O/Ru(1 ML)/Pt(111) (300 L O2 dosed at 600 K) | BEEF-vdW (VASP) | Ead of the most recently adsorbed O atoms -1.86 eV | mean adsorption energy of oxygen -2.46 eV